Calculated properties

r2SCAN meta-GGA predicts that InIr2Ti6 (space group C2/m, #12) has a mean Bader charge on titanium atoms of 0.85 e, a mean Bader charge on iridium atoms of -2.04 e and a mean Bader charge on indium atoms of -1.04 e. r2SCAN meta-GGA gives RhBa3N3 (space group P6_3/m, #176) a principal EFG component V_zz at the N site of -2.66 ×10²¹ V/m², a N quadrupolar asymmetry parameter η_Q of 0.50, an abs(C_Q) for N of 1.31 MHz and a highest ν_NQR(N) of 1.15 MHz. r2SCAN+U gives MoPbP2O8 (space group C2/c, #15) an energy above the convex hull of 0.0 meV/atom, a mass density of 5.03 g/cm^3 and a formation energy with SOC of -2.254 eV per atom. r2SCAN meta-GGA predicts that Sc4ZrAl5 (space group P4/mmm) has an interband ε_2 at 3 eV of 13 and an interband ε_2 at 5 eV of 4.8. r2SCAN+U predicts that MoTiCrO6 (space group P4_2nm, #102) has a K/G of 2.04, a longitudinal speed of sound of 8.75 km s⁻¹, a sound velocity v_T (shear mode) of 4.77 km s⁻¹, a mean sound velocity v_m of 5.32 km s⁻¹, a Debye temp. of 722 K and a minimal lattice thermal conductivity (k_min) of 2.1 W/m·K. r2SCAN meta-GGA gives Y2Cu(SO4)2(TeO3)2 (space group P-1) an effective hole mass along a direction 11 degrees from the crystallographic b axis of 46 mₑ. r2SCAN+U gives Mn6O7F5 (space group Amm2, #38) an atomic volume of 11 Å³ per atom. r2SCAN+U predicts that YFeAs2O8 (space group I-4m2, #119) has an elastic tensor component C11 of 233 GPa, an elastic tensor component C12 of 50.8 GPa, an elastic tensor component C13 of 110 GPa, an elastic tensor component C33 of 338 GPa, an elastic tensor component C44 of 65.0 GPa and an elastic tensor component C66 of 27.8 GPa.